| crystal | symmetry | case | theory | remark | result |
|---|---|---|---|---|---|
| CsCoS$_{2}$ | Immm, no. 71 | - | DFT-r2SCAN | - | volume 29 A^3/atom |
| Ba$_{2}$Zn$_{2}$GeSn | P-6m2, no. 187 | +3% uniaxial strain along [0001] | DFT-r2SCAN | doubtful | strain energy E$_{s}$ 4.137 meV atom⁻¹ |
| MgZn4Se4Te | Imm2 | -1.2% biaxial strain in the (001) plane | PET-MAD-S 1.6+D3(BJ) (machine-learned potential) | - | volume 24 A^3/atom |
| GeSi$_{10}$C$_{5}$ | P3m1, no. 156 | at 8 GPa | DFT-PBEsol | - | volume 12 A^3/atom |
| Mg$_{2}$Ti$_{2}$Ir$_{2}$InAl | P-4m2, no. 115 | -1% biaxial strain in the (001) plane | DFT-PBEsol | - | strong optical absorption onset E$_{onset}$ at 10 μm⁻¹ 1.347 eV; reflectance (589 nm) 61.52 %; RI at 589 nm 4.800; extinction coefficient κ (λ = 589 nm) 4.033; RI at 193 nm 1.810; extinction coefficient κ (λ = 193 nm) 2.353 |
| CsGeSb | P63mc | on the lattice of CsSnSb | DFT-r2SCAN | doubtful: the gap is so narrow that the bands may be crossed or inverted | calculated VBM–CBM gap 0.0 eV |
| Sr$_{6}$Ca$_{6}$SnSi$_{5}$ | P-6, no. 174 | +1.5% biaxial strain in the (0001) plane, other dimensions held | DFT-r2SCAN | doubtful: the gap is so narrow that the bands may be crossed or inverted | calculated minimum direct energy gap 0.043 eV |
| Ta$_{5}$W$_{2}$ | C2/m, no. 12 | - | DFT-r2SCAN | - | min. W–1NN distance 2.741 Å; maximum first-shell W–neighbour separation r$_{max}$ 2.815 Å |
| MnAl$_{6}$Ge$_{2}$ | P-62m, no. 189 | - | DFT-HSE06 | - | bulk modulus 100 GPa |
| C7H9NO2S | P1 | +1.5% biaxial strain in the (100) plane, other dimensions held | r²SCAN+D3(BJ) | - | calculated VBM–CBM gap 4.4 eV |
| AuCu$_{2}$Li | I-4m2, no. 119 | +0.8% biaxial strain in the (110) plane | PET-OMAD-S (machine-learned potential) | - | strain energy E$_{s}$ 0.929 meV atom⁻¹; mean in-plane stress (negative in compression) 1.442 GPa |
| AgPt7 | R-3m | at 7.5 GPa | DFT-r2SCAN | - | volume 15 A^3/atom |
| PdCo$_{2}$RhO$_{6}$ | R3, no. 146 | R3 order with 50% unlike pairs | DFT-PBEsol | - | density 7.356 g/cm3; average nearest-neighbor distance 1.930 Å; a-axis lattice constant 4.952 Å; c-axis lattice parameter 26.99 Å |
| La5Sn2O12 | C2/m | - | DFT-HSE06 | - | heat of formation -2.8 eV per atom |
| SnSe | P2$_{1}$/m, no. 11 | -3% uniaxial strain along [100] | rVV10 | - | maximum first-shell Sn–neighbour separation r$_{max}$ 3.055 Å; average Poisson strain 0.901 % |
| RuZrN2 | C2/m | - | DFT-PBEsol | - | calculated minimum direct energy gap 0.500 eV |